r2SCAN+rVV10 run on In3NbS6 (space group P3m1, No. 156) (remark: the magnetic order is undecided) finished: largest atomic moment = 0.41 μB, magnetisation = 0.03 T, size of the spin polarisation at Fermi level = 78 %, lead of parallel spins over the best other order = 0.0 meV per magnetic atom
r²SCAN run on Mn3O4Zn (space group I-42m, No. 121) finished: largest atomic moment = 3.87 μB, magnetisation = 0.00 T, lead of parallel spins over the best other order = -200 meV per magnetic atom
r²SCAN run on GaSnV2 (space group Cmmm, No. 65) finished: largest atomic moment = 2.08 μB, magnetisation = 0.00 T, size of the spin polarisation at Fermi level = 0.00 %
r²SCAN run on Fe3IrO6 (space group R-3, No. 148) finished: largest atomic moment = 3.74 μB, magnetisation = 0.00 T, lead of parallel spins over the best other order = -159 meV per magnetic atom
r2SCAN+rVV10 run on La2N2S2Si (space group C222_1, No. 20) (remark: the magnetic order is undecided) finished: largest atomic moment = 0.09 μB, magnetisation = 0.02 T, size of the spin polarisation at Fermi level = 38 %
r2SCAN+U run on Ni2O7Sr4 (space group P2_1/c, No. 14) (remark: the magnetic order is undecided) finished: largest atomic moment = 1.05 μB, magnetisation = 0.13 T, lead of parallel spins over the best other order = 0.0 meV per magnetic atom
r²SCAN run on AlBaO4Rh (space group P3, No. 143) (remark: the magnetic order is undecided) finished: largest atomic moment = 0.10 μB, magnetisation = 0.00 T, size of the spin polarisation at Fermi level = 51 %, lead of parallel spins over the best other order = 4 meV per magnetic atom
r²SCAN run on Ca4O2Si (space group P4mm, No. 99) (remark: the magnetic order is undecided) finished: largest atomic moment = 0.21 μB, magnetisation = 0.01 T, size of the spin polarisation at Fermi level = 22 %